First-principles data

## Ti3Ge (Cmcm)
G0W0@r2SCAN results
lifetime of electrons at 2 eV by G0W0: 4.0 fs
inelastic mean free path of electrons at 2 eV by G0W0: 0.7 nm
inelastic mean free path of electrons at 5 eV by G0W0: 0.3 nm
lifetime of holes at 2 eV by G0W0: 3.0 fs
inelastic mean free path of holes at 2 eV by G0W0: 0.6 nm

## Lu3Au3Sb4 (I-43d)
perturbation theory (r2SCAN) results
electronic permittivity, as AMSET was given it: 23.7

## Mg2PbN (P63/mmc)
DFT-r2SCAN results
shear modulus: 25 GPa
Young's modulus: 67 GPa

## GaAlO2 (Ima2)
DFT-HSE06 results
calculated band gap: 2.09 eV

## sinoite (Si2ON2), temperature: 300, mass of: O, mass: 64.0
Boltzmann equation in the hybrid HSE06, with O's mass set to 64 results
share of the lattice thermal conductivity that is tunnelling between modes at 300 K by the Boltzmann equation in HSE06, with one element's mass changed: 0.23 %
share of the heat-carrying phonons' scattering that is by four-phonon collisions at 300 K by the Boltzmann equation in HSE06, with one element's mass changed: 9.0 %
free path beyond which half of the heat is carried at 300 K by the Boltzmann equation in HSE06, with one element's mass changed: 126.8 nm
lattice thermal conductivity along a at 300 K by the Boltzmann equation in HSE06, with one element's mass changed: 61.32 W/(m K)
lattice thermal conductivity along b at 300 K by the Boltzmann equation in HSE06, with one element's mass changed: 80.31 W/(m K)
lattice thermal conductivity along c at 300 K by the Boltzmann equation in HSE06, with one element's mass changed: 84.52 W/(m K)

## MgGeP2 (I-42d)
HSE06+D3 results
calculated band gap: 2.00 eV
measured: MgGeP2 (sphalerite, F-43m): band gap = 2.0 eV

## TiTa4Nb4 (I4/mmm)
DFT-r2SCAN results
bulk modulus: 176 GPa

## Ba6Mg23 (Fm-3m)
r2SCAN, at 300 K with vibrations results
volume at 300 K with vibrations by r2SCAN: 30.98 Å³ per atom

## Hf2ZrN4 (Pnma)
DFT-HSE06 results
calculated band gap: 2.01 eV

## Ac2Be2O5 (C2/c)
Boltzmann equation in the hybrid HSE06 results
share of the lattice thermal conductivity that is tunnelling between modes at 300 K by the Boltzmann equation in HSE06: 19.64 %
ratio of the best direction's lattice thermal conductivity to the worst's at 300 K by the Boltzmann equation in HSE06: 1.18
lattice thermal conductivity in HSE06 at 300 K in the worst direction: 2.47 W/(m K)
mean width of the phonons, as a share of their frequency, at 300 K by the Boltzmann equation in HSE06: 3.18 %
mean lattice thermal conductivity at 300 K by the Boltzmann equation in HSE06: 2.69 W/(m K)

## CaGd4ON4 (I4/m)
DFT-r2SCAN results
largest atomic moment: 6.91 μB
magnetisation: 2.15 T
lead of parallel spins over the best other order: 2 meV per magnetic atom

## Pt3Cd2In2 (R-3m)
DFT-r2SCAN results
net moment: 0.00 μB per atom